Computed values

r²SCAN+rVV10 predicts that the reaction Hf(NMe2)4 → C8H23HfN4* + H* (by C-H scission; Hf(NMe2)4 = tetrakis(dimethylamido)hafnium) at a full inhibitor layer of aniline (bound by aniline → C6H6N* + ½ H2; 2.0 per nm²), less one molecule per cell, on bare (0001) face of cobalt (1.47 nm² cell) has a QTAIM charge of the reacting Co atom at the transition state of 0.03 e, a QTAIM charge of the reacting C atom at the transition state of 0.57 e and a QTAIM charge of the reacting H atom at the transition state of -0.30 e.